First-principles data

Task: estimate the r2SCAN+rVV10 with HSE06 band edges result for monolayer InOCl stacked on monolayer WSe2 (remark: this method failed a lab check: barrier for holes).
Answer: valence band lineup (WSe2 measured from InOCl) 3.44 eV